DFT results

r²SCAN+rVV10 gives the cubic carnegieite NaAlSiO4 (221) surface (remark: perhaps lowered by a distortion) a surface energy per unit area of 1.51 J/m^2.
r²SCAN+rVV10 predicts that the Rb2AgVSe4 (001) surface in Fddd has a surface energy per unit area of 0.21 J/m^2.
r2SCAN predicts that the NbWB2 (015) surface in Amm2 has a surface energy per unit area of 3.22 J/m^2.
r2SCAN gives the (10-10) surface of Ta2V3Ge in P63/mmc a surface energy per unit area of 2.42 J/m^2.
r²SCAN+rVV10 gives the K2HgGeTe4 (211) surface in I-42m a surface energy per unit area of 0.36 J/m^2.
r²SCAN+rVV10 gives the Heusler Co2FeGe (211) surface a surface energy per unit area of 2.59 J/m^2.
RPBE predicts that the TlSn2Se3 (105) surface in Immm (remark: perhaps lowered by a distortion) has a surface energy per unit area of 0.02 J/m^2.
r2SCAN gives the Pd13Si2 (212) surface in P-1 a surface energy per unit area of 1.46 J/m^2.
r²SCAN+D4 predicts that the (001) surface of PtCr2O8 in C2/m (no spin) has a surface energy per unit area of 0.15 J/m^2.
r2SCAN gives the CdZn4O5 (101) surface in I-4m2 (remark: may be polar) a surface energy per unit area of 1.20 J/m^2.
r2SCAN predicts that the Ho3ScO6 (0001) surface in R-3 has a surface energy per unit area of 1.48 J/m^2.
r2SCAN predicts that the Mn3Fe9Co (01-1) surface in P1 has a surface energy per unit area of 2.51 J/m^2.
r2SCAN predicts that the Heusler Cu2TiIn (111) surface in Fm-3m has a surface energy per unit area of 1.65 J/m^2.
r2SCAN gives the (001) surface of ErSi in Pnma a surface energy per unit area of 1.40 J/m^2.
r2SCAN gives the La2PdAl4Ge2 (001) surface in I4/mmm a surface energy per unit area of 0.75 J/m^2.
r2SCAN predicts that the (111) surface of Ag26ZnF27 in Fm-3m (remark: perhaps lowered by a distortion) has a surface energy per unit area of 0.53 J/m^2.
r2SCAN predicts that the (331) surface of MgIr2Al in Fm-3m has a surface energy per unit area of 2.47 J/m^2.
r2SCAN gives the (110) surface of MnPtSb in F-43m a surface energy per unit area of 1.12 J/m^2.
r2SCAN gives the Gd3AlO (100) surface in Pm-3m a surface energy per unit area of 1.06 J/m^2.
r2SCAN predicts that the MoSi2-type Au2Al (110) surface in I4/mmm has a surface energy per unit area of 0.77 J/m^2.
r2SCAN gives the (001) surface of RbP3O8 in Pc a surface energy per unit area of 0.25 J/m^2.
r2SCAN predicts that the Ga4SnSb2Se (100) surface in I-4 has a surface energy per unit area of 0.60 J/m^2.
r2SCAN predicts that the Sr2Hf3O8 (31-1) surface in C2/m has a surface energy per unit area of 0.90 J/m^2.
r²SCAN+rVV10 gives the (12-32) surface of K4MgBr6 in R-3c a surface energy per unit area of 0.29 J/m^2.